At the DFT (r2SCAN) level, LaPd₂Au₃ (#191) shows a field gradient Vzz (La) of 11.3 ×10²¹ V/m², a field gradient's asymmetry (La) of 0.00, a quadrupole coupling size (La) of 56.5 MHz, a highest NQR line (La) of 12.1 MHz, a field gradient Vzz (Pd) of -8.27 ×10²¹ V/m² and a field gradient's asymmetry (Pd) of 0.00.

At the DFT (r2SCAN) level, LaIrGa6 (P4/mmm) shows a unscreened plasma energy of free electrons of 4.92 eV, a least unscreened plasma energy over polarisations of 4.19 eV, a lowest plasmon of 14.46 eV, a plasmonic quality −ε1/ε2 at 633 nm of 0.13, a sunlight absorbed by an opaque piece of 38 % and a daylight through a 10 nm film of 24 %.